Computed values

r2SCANh gives cubic BaAcGaTiO6 in F-43m (remark: without LO-TO splitting) a top zone-centre optical mode of 767 cm^-1.
r2SCAN+U gives monoclinic BiVO3 in P21/c (remark: without LO-TO splitting) a top zone-centre optical mode of 631 cm^-1.
HSE06+D3 predicts that BSF in P63mc (remark: without LO-TO splitting) has a top zone-centre optical mode of 1321 cm^-1.
HSE gives orthorhombic RbLi3Lu2O5 in Cmcm (remark: without LO-TO splitting) a top zone-centre optical mode of 657 cm^-1.
HSE gives monoclinic BaGeAs8O12F6 in P2/m (remark: without LO-TO splitting) a top zone-centre optical mode of 817 cm^-1.
r2SCANh predicts that In4GeS4 in Pa-3 (remark: without LO-TO splitting) has a top zone-centre optical mode of 334 cm^-1.
r2SCANh gives rocksalt SrTe in Fm-3m (remark: without LO-TO splitting) a top zone-centre optical mode of 117 cm^-1.
r²SCAN gives tetragonal Li2AlNb2VO10 in I4/m (remark: without LO-TO splitting) a top zone-centre optical mode of 1060 cm^-1.
r2SCANh predicts that orthorhombic Zn2TeS in Pna21 (remark: without LO-TO splitting) has a top zone-centre optical mode of 308 cm^-1.
r2SCANh predicts that rhombohedral Pb3W2O9 in R-3m (remark: without LO-TO splitting) has a top zone-centre optical mode of 901 cm^-1.
HSEsol predicts that hexagonal CdSe (remark: without LO-TO splitting) has a top zone-centre optical mode of 191 cm^-1.
r2SCANh predicts that monoclinic Zn3Ti4Mo3O20 in P2/c (remark: without LO-TO splitting) has a top zone-centre optical mode of 915 cm^-1.
r²SCAN gives tetragonal Sr17LaCoTi6Ge2O36 in I4mm (remark: without LO-TO splitting) a top zone-centre optical mode of 655 cm^-1.
HSE predicts that trigonal GeSi7O16 in P3121 (remark: without LO-TO splitting) has a top zone-centre optical mode of 1217 cm^-1.
r²SCAN gives trigonal Tl2AgInSb2Te2Se4 in P-3m1 (remark: without LO-TO splitting) a top zone-centre optical mode of 179 cm^-1.
r²SCAN predicts that hexagonal NaGeSi2As3 in P63 (remark: without LO-TO splitting) has a top zone-centre optical mode of 425 cm^-1.
r²SCAN predicts that monoclinic AgBi2InS5 in C2/m (remark: without LO-TO splitting) has a top zone-centre optical mode of 321 cm^-1.
r²SCAN gives monoclinic Bi3S4Cl in P21/m (remark: without LO-TO splitting) a top zone-centre optical mode of 286 cm^-1.
r2SCAN+U gives TiV2O7 in C2 (remark: without LO-TO splitting) a top zone-centre optical mode of 1027 cm^-1.
r2SCAN0 predicts that monoclinic HoSnF7 in P21 (remark: without LO-TO splitting) has a top zone-centre optical mode of 667 cm^-1.
r2SCAN+D4 gives monoclinic Dy2ScAlTeSe5 in Cm (remark: without LO-TO splitting) a top zone-centre optical mode of 323 cm^-1.
r²SCAN gives P-phase NaNbO3 in Pbcm (remark: without LO-TO splitting) a top zone-centre optical mode of 915 cm^-1.
r²SCAN predicts that monoclinic Ca2Y2Sc2ZrTiO12 in Pc (remark: without LO-TO splitting) has a top zone-centre optical mode of 742 cm^-1.
r2SCANh gives hexagonal ZnMoN2 in P63mc (remark: without LO-TO splitting) a top zone-centre optical mode of 894 cm^-1.